formula  symmetry  functional  result  observed
HgCd3Te4  I-42m  HSE06  theoretical least direct gap 1.14 eV; theoretical band gap with spin-orbit coupling 0.84 eV  Cd0.75Hg0.25Te (alloy, F-43m): optical gap = 1.15 eV (film, electrodeposited as x = 0.72, annealed at 300 C with Hg loss, optical absorption)
Bi₃InTa₄O₁₆ (bismuth indium tantalum oxide)  P1  HSE06  theoretical least direct gap 4.33 eV; theoretical band gap with spin-orbit coupling 3.86 eV; density 9.05 g/cm³; energy above competing phases 33 meV/atom  -
LuInO₃ (lutetium indium oxide)  P6₃cm  r2SCAN  theoretical least direct gap 2.36 eV  -
spiroffite (Mn₂O₈Te₃)  -  HSE06  theoretical least direct gap 3.98 eV; density 4.95 g/cm³; energy above competing phases -22 meV/atom  -